Computed values

[RPBE-D3//r2SCAN+rVV10] SiMe3(NMe2) adsorbed on GaN(10-10), with one OH on each top Ga and one H on each top N, coverage 1.01 per nm², intact (remark: not checked against measurements): adsorption energy E_ads (negative = exothermic) = -0.76 eV
[r2SCAN+rVV10] bare InP(110), etch step HF(g) → F (on 1 In) + H (on 1 P) (HF splitting its H-F bond, starting over In and P), 1.47 nm² cell (remark: its k-points omit Γ, so the gap may be too wide): HOMO level of the slab before the etch step (E_vac = 0) = -5.66 eV, pre-reaction lowest unoccupied energy level of the slab with respect to vacuum = -3.79 eV
[r2SCAN ΔSCF on r2SCAN+rVV10 geometries] clean monoclinic ZrO2(-111) slab, C atom (bonded to 3 H and Al; one of 2 alike) of intact adsorbed AlMe2(OiPr), adsorbed at a surface density of 0.75 × 10¹⁴ per cm² (remark: its lab check passed, but had no case like this): C 1s core ionization energy (relative to the vacuum level of the surface with no adsorbate, calibrated using one experimental peak) = 288.56 eV
[r2SCAN on r2SCAN+rVV10 geometries] Si0.5Ge0.5(100), with OH on each dimer's Si and H on its Ge, on alternate sides of the row, O atom (in O3Ru; bonded to Ru, and to Si of the surface) of reacted RuO4 (split into O2Ru (on Ge and Si), O (on Si) and O (on Ge and Si)), coverage 0.82 per nm² (remark: one random arrangement of the alloy; other products may be lower; less sure, as electrons probably drifted into a level that the hole pulls down): q_Bader(O) with the core hole (hole charge included) = -0.81 e, Bader electrons gained by the adsorbate upon core-hole creation (overestimates the charge transfer) = 0.44
[r2SCAN+rVV10//rev-vdW-DF2] solid Mn(C2H12B2N)2 (C2H12B2N has SMILES [BH3-][N+]([BH3-])(C)C), molecular crystal, space group I-42d, 4 formula units per primitive cell (remark: the same calculation in rev-vdW-DF2 missed its lab check on differences between like compounds; melting and decomposition are ignored): log10 VP (Pa, 25 °C) = -1.1, log10 VP (Pa, 50 °C) = 0.2, log10 VP (Pa, 100 °C) = 2.2, log10 VP (Pa, 150 °C) = 3.7, subl. temp. (VP = 1 mmHg) = 370 K
[LAK on r2SCAN geometries] amorphous form of Ga2O3, Ga atom (bonded to 5 O; 2.81 Å from the defect) at interstitial H (charge -1; as a hydroxyl; nearest metals Ga at 2.4 Å, Ga at 2.5 Å, Ga at 2.7 Å, Ga at 2.7 Å and Ga at 2.8 Å) (remark: such values missed their lab check; a learned potential made the glass; metals trap two of the electrons): ⁷¹Ga C_Q = 20.1 MHz
[DFT-r2SCAN] cubic AlAs, complex of a Be-for-Al substitution and the As vacancy, charge-state-specific ground-state geometry (remark: not checked against measurements): acceptor level (0/−) above Ev = 1.50 eV, rate of change with pressure of ET − EV for the (0/-1) level = -23 meV/GPa, pressure coefficient of the depth of the (0/-1) charge transition level below the conduction band edge = 3 meV/GPa
[r2SCAN ΔSCF on r2SCAN+rVV10 geometries] β-Si3N4(0001) with 6.0 NH2 and 6.0 NH per nm², N atom (in a molecule with no bond to the surface; bonded to 2 C and Hf; one of 3 alike) of intact adsorbed HfCp(NMe2)3, coverage 0.67 per nm² (remark: its lab check passed, but had no case like this): N 1s core ionization energy (relative to the vacuum level of the surface with no adsorbate, calibrated using one experimental peak) = 402.19 eV, EB(N 1s) − EB(substrate N 1s) = 1.77 eV, initial-state N 1s chemical shift referenced to the substrate signal = 1.35 eV, final-state (screening) contribution to the N 1s binding energy shift from the substrate line = 0.42 eV
[LAK on r2SCAN geometries] amorphous indium gallium zinc oxide with an atomic ratio of In:Ga:Zn = 3:1:1, In atom (bonded to 6 O; 3.85 Å from the defect) at an O vacancy holding one H (charge -1; as H on metal; the missing O was bonded to 2 In and 2 Zn; nearest metals Zn at 1.8 Å, Zn at 1.9 Å, In at 2.1 Å, In at 2.6 Å and Zn at 3.7 Å) (remark: such values missed their lab check, which had only other elements; a learned potential made the glass; it may ionize in a larger cell; metals trap two of the electrons, and in HSE06 such forms are almost never as stable as charge +1): QCC C_Q for In-115 = 125 MHz
[rev-vdW-DF2] bare Rh(111), band of the symmetric Ti-Cl stretch of Cl bonded to Rh and Ti (mixed with the Rh-Cl stretch of Cl bonded to Rh and Ti; one mode per cell) at the reacting site after the step TiCl4 → TiCl3* + Cl*, 1.0 nm² cell (remark: such values missed their lab check in r2SCAN+rVV10; the product may have lower forms): harmonic vibrational frequency = 313 cm-1
[harmonic transition-state theory on RPBE//rev-vdW-DF2] reaction Ni(iPr-amd)2* → Ni(CH3CH(CH3)NC(CH3)NC(CH3)CH3)(iPr-amd)* + H* on Al/Ni-terminated NiAl(110) precovered with 8.5 H per nm², 1.64 nm² cell, iPr-amd: N,N'-diisopropylacetamidinate (remark: the barrier may be far too high, as the path may not begin at the reactant's lowest pose; the surface itself rearranges; may be too fast, as any rise to the separated fragments isn't counted; the reactant is unbound in this method, so this means little): decadic logarithm of the forward rate coefficient in s⁻¹ at 200 °C = 10.0, decadic logarithm of the forward rate coefficient in s⁻¹ at 300 °C = 10.7, decadic logarithm of the forward rate coefficient in s⁻¹ at 400 °C = 11.1
[DFT-r2SCAN] GaSb (F-43m) with Si on 3.12% of the Sb sites (5.5×10²⁰ cm⁻³), periodic array of neutral dopants, at the undoped r2SCAN+rVV10 lattice, no spin-orbit coupling (remark: not checked against measurements): number of free holes per dopant atom = 1
[r2SCAN ΔSCF on HSE06 geometries] a-Al2O3/a-InGaZnO4 stack, Al atom (bonded to 1 F at 1.76 Å and 4 O at 1.78 to 2.03 Å; bonded to the added F; 0.7 Å into the amorphous Al2O3 from the interface) at an O vacancy with added H and F (charge +2; 0.6 Å into the amorphous InGaZnO4 from the interface) in a stack (remark: atoms' shifts narrowly missed their lab check; one small model of the interface; includes a wider rearrangement of the stack; an unsure alignment; the frozen core made Al's shifts 12% off in test molecules): Al 2p core-level shift relative to the same atom in the defect-free structure = 1.10 eV
[binary-encounter-Bethe (BEB) theory on G0W0 levels//ωB97X-D3(BJ)] gaseous CH2FCH2F, name: 1,2-difluoroethane (remark: not checked against measurements): total electron-impact ionization cross section Q_ion(15 eV) = 0.225 Å², total electron-impact ionization cross section Q_ion(20 eV) = 1.30 Å², total electron-impact ionization cross section Q_ion(30 eV) = 3.64 Å², total electron-impact ionization cross section Q_ion(50 eV) = 6.09 Å², total electron-impact ionization cross section Q_ion(70 eV) = 7.00 Å², total electron-impact ionization cross section Q_ion(100 eV) = 7.30 Å²
[DFT-r2SCAN] Pt2Al3 [P-3m1], free-standing 3.11 nm thick (0001) film, slab of 30 atomic planes cleaved to leave Al 0.97 Å above the underlying Pt plane on each face, conduction along [1-100] at 300 K (remark: not checked against measurements): ballistic-limit G/W (chemical potential shift Δμ = -0.2 eV) = 20.4 G₀/nm, ballistic-limit G/W (chemical potential shift Δμ = -0.1 eV) = 19.8 G₀/nm, ballistic-limit G/W (chemical potential shift Δμ = +0.1 eV) = 17.9 G₀/nm, ballistic-limit G/W (chemical potential shift Δμ = +0.2 eV) = 16.7 G₀/nm
[r2SCAN+rVV10] a free-standing (110) film of 2 cation layers cut from tetragonal (P42/nmc) Hf0.5Zr0.5O2, indexed on a 3.6 × 3.6 × 5.2 Å cell, Hf and Zr in alternate planes, in-plane lattice relaxed, with areas as cut, bare (remark: not checked against measurements; the film left that phase as it relaxed, and what it became depends on the search): ECN of cation layer 1 from each surface, averaged over the two sides = 4.9
[RPBE//rev-vdW-DF2] Co(acac)3 adsorbed on Si-terminated CoSi2(111) precovered with 2.0 acac per nm², 1.49 nm² cell, acac: acetylacetonate (remark: the same calculation in rev-vdW-DF2 missed its lab check on clean surfaces; it binds differently on the clean surface): shift in adsorption energy vs. the clean surface (positive if weaker) = -0.98 eV
[DFT-r2SCAN] Ni2Al3 [P-3m1], dissolved Os, chemical-potential range limited by precipitation of the pure elements or by vacancies forming spontaneously, without other compounds as competing phases (remark: this method missed its lab check; this route is in doubt): Q (V_Al mechanism, equilibrium, Ni-rich, from the most stable site) = 3.75 eV, equilibrium activation energy for diffusion by the Al vacancy mechanism, relative to its most stable site (Al-rich limit) = 7.48 eV
[r2SCAN on r2SCAN+rVV10 geometries] amorphous Na2Si2O5, reaction Na-O + NH3 → Na-NH2 + H-O of one molecule with one Na-O bond, at one 2.27 Å bond picked for a low transition state, with the attacked Na bonded to 4 O, and the leaving O to 1 Si and 3 Na at angles of 88°, 120° and 139° to the bond (remark: barely checked against measurements; a learned potential made the glass; other bonds change too; probably about 0.2 eV too low, to judge by coupled cluster on molecules; the search is unsure in glasses with a metal; a higher saddle may lie on the way): Ea (from the molecule's lowest state next to the bond) = 1.21 eV
[PBEsol on HSE06 geometries] rocksalt MgO, complex of a Ga-for-Mg substitution and a Ga-for-Mg substitution, charge +1, spin 1/2, about C2v symmetry, nucleus: O with 1 Ga at 2.03 Å and 5 Mg at 2.12 to 2.20 Å, 3.67 Å from the atom with the most spin, mean of 2 alike (remark: this charge is never the stable one): ¹⁷O Fermi contact term = -16.6 MHz, ¹⁷O anisotropic hfi parameter (A∥ − a)/2 = -0.39 MHz, electric quadrupole interaction constant eQV_zz/h of O-17 = -2.50 MHz, Voronoi spin population of the atom = 0.004 electrons
[PBEsol on rescaled r2SCAN geometries] PtAl2 [Fm-3m], B interstitial, B kicks out one Pt and occupies its site, B2H6 and H2 partial pressures of 1 bar each, neglecting compound formation (remark: not checked against measurements; the lowest interstitial has a host atom off its site, which may take a high barrier to reach; in the undisturbed crystal it would dissolve less, bind to vacancies much more strongly and perhaps move faster; beyond the dilute limit, so only a formal value): log10 of the equilibrium concentration of dissolved B in atoms per host atom at 800 °C = 0.8
[r2SCAN with semicore states] amorphous Ga-Zn-O with Ga:Zn = 2:1, O atom (bonded to 2 Ga and 1 Zn at 1.84 to 2.14 Å), quenched sample no. 5, free of defects (remark: such values missed their lab check; a learned potential made the glass): nuclear quadrupole coupling constant C_Q of ¹⁷O = 4.48 MHz
[PBEsol ΔSCF on r2SCAN+rVV10 geometries] uncovered, distorted (100) face of TaN in its cubic phase, Cl atom (in Cl4MoO; bonded to Mo, and to Ta of the surface; one of 3 alike) of reacted MoOCl4 (split into Cl4Mo (on N and Ta) and O (on Ta)), adsorbed at a surface density of 0.65 × 10¹⁴ per cm² (remark: not checked against measurements; the thin slab distorts; the surface is metastable, as it has a lower form; the slab is probably too thin, so it may be 0.4 eV off; other products may be lower): Cl 2p3/2 binding energy shift relative to Cl bonded to Mo in gas-phase MoOCl4 (work function of the adsorbate-free surface added) = -3.09 eV
[r2SCAN on HSE06 geometries] cubic GaAs, complex of a Si-for-As substitution and the As vacancy, charge -1, spin 1/2, about C1 symmetry, nucleus: Ga with 3 As at 2.48 to 2.49 Å, with the most spin (remark: this charge is never the stable one; the isotropic part lacks core polarization; in a test radical the isotropic part was over 25% off the all-electron value): isotropic hyperfine parameter a(⁶⁹Ga) = 2038 MHz, ⁶⁹Ga anisotropic hyperfine parameter b (A∥ = a + 2b) = 71.0 MHz